Task: estimate the GGA-PBEsol result for ordered Au2Sn0.5Si0.5Bi2 (Pm) (+1.5% (001) biaxial strain, out-of-plane dimension fixed) (remark: without LO-TO splitting).
Answer: maximum zone-center phonon frequency (no LO-TO splitting) 303 1/cm

Task: estimate the HSE result for CaC2N2Se2 (C2/c) (under uniaxial strain of +2.4% in the [010] direction) (remark: without LO-TO splitting).
Answer: maximum zone-center phonon frequency (no LO-TO splitting) 2124 1/cm

Q: What does HSE give for LaKS2 (R-3m) (under uniaxial strain of -1.5% in the [1-100] direction) (remark: without LO-TO splitting)?
A: The maximum zone-center phonon frequency (no LO-TO splitting) is 247 1/cm.

Q: What does PET-OMat-S (machine-learned potential) give for TlMgSbCl6 (P312) (remark: without LO-TO splitting)?
A: The maximum zone-center phonon frequency (no LO-TO splitting) is 271 1/cm.